Simulation summary

[r²SCAN+rVV10] (110) surface of molybdenum with a 2×1 superstructure of oxygen in threefold hollows at half-monolayer coverage, surface Mo atom (bonded to O and 10 Mo, and to F of the adsorbate; 1.1 Å below the adsorbate-free surface's top heavy atom; one of 4 alike) beside reacted XeF2 (split into Xe (with no bond to the surface) and 2 × F (on Mo)), surface coverage 0.89 nm⁻² (remark: other products may be lower): bonded Mo–O distance = 2.05 angstrom, minimum bond distance r_min(Mo–Mo) = 2.54 angstrom, upper end of the Mo–Mo bond-length range = 3.25 angstrom, Mo(surface)-F(adsorbate) bond distance = 2.36 angstrom